Calculated properties

Q: What does r2SCAN+rVV10 give for an inhibitor layer of tris(dimethylamino)(methyl)silane (bound by SiMe(NMe2)3 + H* → SiC5H15N2* + C2H7N) on amorphous HfO2 with 6.7 OH/nm² (A = 1.19 nm² per cell) (remark: this method missed its lab check on layers' densities and losses; one patch of a glass that a learned potential made; this layer may not form)?
A: The reaction energy per added molecule (from 0 to 0.8 per nm²) is -1.47 eV, the reaction energy per added molecule (from 0.8 to 1.7 per nm²) is -1.45 eV and the reaction energy per added molecule (from 1.7 to 2.5 per nm²) is -0.50 eV.

Q: What does PBEsol ΔSCF on r2SCAN+rVV10 geometries give for an O atom (in CO2; bonded to C, and to Si of the surface; accepting an H bond from O) of reacted CO2 (turned into C2H3O2 (with CH3 from the slab, on Si)) on α-cristobalite SiO2 (101) with a trimethylsiloxy grafting density of 2.4 nm⁻² and a surface OH density of 2.4 nm⁻² (surface coverage 0.61 nm⁻²) (remark: its lab check passed, but had no case like this; one of several forms of this termination; other products may be lower)?
A: The core-level O 1s binding energy (from the vacuum level of the adsorbate-free surface, calibrated to one measured line) is 538.04 eV and the core-level O 1s binding-energy shift (relative to the substrate's own line) is 0.82 eV.

Task: estimate the r²SCAN result for an O atom (bonded to 2 In, 1 Ga and 1 Zn; 2.81 Å from the defect) at interstitial H (charge -1; as H on metal; nearest metals Ga at 1.6 Å, In at 2.9 Å, Zn at 2.9 Å, In at 3.1 Å and Zn at 3.1 Å) in InGaZnO4 (amorphous, low density, 4.75 g/cm³) (remark: such values missed their lab check; a learned potential made the glass; the structure isn't a minimum in HSE06; usually not the lowest form at this charge; includes a lasting rearrangement of the glass; the sign means little, as η is near 1).
Answer: quadrupole coupling C_Q of ¹⁷O -2.75 MHz and field-gradient asymmetry η 0.94

Task: estimate the PBE0-D3(BJ) result for the gas-phase reaction PH2(tBu) + HF → PH(tBu)F + H2.
Answer: magnitude of the transition state's imaginary frequency 1130 cm-1, F-H distance in the transition state (breaking bond) 1.355 Å, P-H distance in the transition state (breaking bond) 1.769 Å, H-H distance in the transition state (forming bond) 0.871 Å and P-F distance in the transition state (forming bond) 2.003 Å

Q: What does HSE give for polar orthorhombic (Pca21) Hf0.5Zr0.5O2 with Ga on 6.25% of the cation sites and F on 3.12% of the anion sites (zero stress, one Hf15Zr15Ga2O62F2 special quasirandom structure (SQS)) (remark: not checked against measurements)?
A: The lattice constant a is 5.276 Å, the lattice constant b is 5.035 Å and the lattice constant c is 5.064 Å.

Task: estimate the rev-vdW-DF2 result for the elementary step SiBrI2* + * → SiBrI* + I* on tetragonal MoSi2(112) with Si termination (remark: the surface itself rearranges).
Answer: Si-I distance in the transition state (breaking bond) 2.88 Å, magnitude of the transition state's imaginary frequency (rigid slab) 7 cm-1, net Bader charge on the adsorbate in the transition state -0.36 e and zero-point correction to the forward barrier -0.02 eV

Task: estimate the r2SCAN+rVV10 result for the etch step *MoO + *O → MoO2(g) (the Mo is an adatom, and takes O from the terrace) on Mo(110) with 0.9 O per nm² on its terrace (1.12 nm² cell) (remark: other bonds change too).
Answer: zero-point correction to the activation barrier -0.02 eV

Task: estimate the HSE06 on r2SCAN geometries result for an O atom (bonded to 2 In and 2 Zn at 2.06 to 2.23 Å) in amorphous In-Ga-Zn-O (In:Ga:Zn = 2:1:2) (pristine structure from quench run 3) (remark: such values missed their lab check; a learned potential made the glass).
Answer: quadrupole coupling C_Q of ¹⁷O 2.85 MHz

Task: estimate the PW6B95-D3(BJ)//ωB97X-D3(BJ) result for the gas-phase oxidative addition Ru(CO)4 + CH3CH2I → Ru(C2H5)I(CO)4 (remark: the same calculation in ωB97M-V missed its lab check on transition metals' reaction enthalpies).
Answer: reaction enthalpy at 298 K -140.0 kJ/mol

Q: What does harmonic transition-state theory on rev-vdW-DF2 give for the reaction Ru(Me-amd)2(CO)* → Ru(Me-amd)(CO)* + Me-amd* on Ru(10-11) (Me-amd: N,N'-dimethylacetamidinate) (remark: this method missed its lab check on barriers)?
A: The log10 of the forward rate constant in s⁻¹ (200 °C) is 7.5, the log10 of the forward rate constant in s⁻¹ (300 °C) is 8.6 and the log10 of the forward rate constant in s⁻¹ (400 °C) is 9.5.

Task: estimate the RPBE//rev-vdW-DF2 result for splitting of chemisorbed TaF5 into adsorbed TaF4 and a fluorine adatom on Si-terminated TaSi2(10-12) (remark: the barrier may be too low, as DFT didn't follow the whole path).
Answer: activation barrier from the adsorbed reactant 0.64 eV and energy of the transition state relative to the gas-phase reactant 0.70 eV

Task: estimate the r2SCAN on r2SCAN+rVV10 geometries result for intact adsorbed NiCp2 on bare RuAl(110) (coverage 1.00 per nm²) (remark: partly dissociated, with a bond stretched by over 18%).
Answer: work function with the adsorbate 3.68 eV

Q: What does ωB97M-V/SMD//B3LYP-D4 give for the wet-etch step in which HCl in water breaks the Si-O bond of the SiO2 cluster model Si(OH)2F-OSiH3 (adduct-free direct pathway, 1 M etchant as a preformed complex, 3 added explicit waters) (remark: this method missed its lab check; the change with temperature is unreliable)?
A: The Gibbs energy barrier at 80 °C (largest rise from the reactants or any minimum reached first) is 93.4 kJ/mol and the log10 of the Eyring rate per bond in s⁻¹ (80 °C, 1 mol/L of preassociated etchant) is -0.9.

Task: estimate the r²SCAN result for S-doped GaN (P63mc, 1.39% of N sites substituted, 6.1×10²⁰ cm⁻³) (periodically repeated neutral dopants, lattice constants fixed at the undoped r2SCAN values) (remark: not checked against measurements).
Answer: mean linear lattice strain if the cell were freed 0.360 %, lattice strain along c if the cell were freed 0.435 %, lattice strain perpendicular to c if the cell were freed 0.322 %, linear lattice strain per dopant density 5.89 Å³ and calculated change in the band gap from the dopants' lattice strain alone -0.076 eV

Q: What does HSE06-D3//r2SCAN+rVV10 give for H2O on F/H-terminated GaN(10-10) (one F atop every surface Ga, one H atop every surface N) (adsorbed as the whole molecule, 1.01 per square nanometre) (remark: not checked against measurements)?
A: The adsorption energy (negative if bound) is -0.68 eV.

Task: estimate the GGA-PBEsol result for Ni substituting for Si at the metastable form of the coincidence interface of Si-terminated NiSi2(111) with O-terminated α-quartz SiO2(0001) (SiO2 strained 2.4% and 2.4% to fit a 7:4 surface-cell match at 19.1°, antisite density one per 0.88 nm²) (remark: not checked against measurements; an idealized interface, with no sites tried inside the SiO2; the partner has distorted; the clean interface may be only metastable).
Answer: segregation energy from a substitutional site in bulk NiSi2 (negative if bound) (most stable site) 0.86 eV